First-principles data

According to SevenNet-l3i5 (machine-learned potential), cubic PbSiO4 (F-43m) has an energy of formation of -1.5 eV per atom.